First-principles data

* CdGa4As4Se in Cm, Ge substituting for Ga (site 2 of 4), 1 in 12: DFT (LDA) (remark: doubtful: it includes the strain energy of another functional's geometry) substitution energy 1.04 eV
* CMoTi in P3m1, nitrogen replacing carbon, 1 in 9: SCAN (remark: doubtful: it includes the strain energy of another functional's geometry) substitution energy -1.49 eV
* SSeZr in Imma, chlorine replacing selenium, 1 in 8: DFT (r2SCAN) substitution energy -0.79 eV
* Cs₂SeBr₆ (cesium hexabromoselenate) in Fm3̄m, strontium replacing cesium, 1 in 8: DFT (r2SCAN) (remark: doubtful) substitution energy -0.89 eV
* ScSe₂Te₂V in P6̄m2, bismuth replacing selenium, 1 in 8: PET-OMat-S (machine-learned potential) (remark: doubtful: it includes the strain energy of another functional's geometry) substitution energy 1.21 eV
* SiS₂ (silicon disulfide), selenium replacing sulfur in a sheet, 1 in 24: DFT (PBEsol) substitution energy 0.44 eV
* Ge₂HfO₈Zr in I4̄m2, antimony replacing germanium (site 1 of 2), 1 in 6: LAK (remark: doubtful: it includes the strain energy of another functional's geometry) substitution energy 3.41 eV
* NNbTa in P31m, arsenic replacing nitrogen (site 1 of 2), 1 in 9: DFT (r2SCAN) substitution energy 5.20 eV